{"compound": "O diffusion along the Σ13 (431)[-111] symmetric tilt grain boundary in fcc Cu", "method": "RPBE", "remark": "the same calculation in r2SCAN missed its lab check", "segregation energy relative to the most stable site in bulk Cu (negative = favourable) [eV]": -1.05}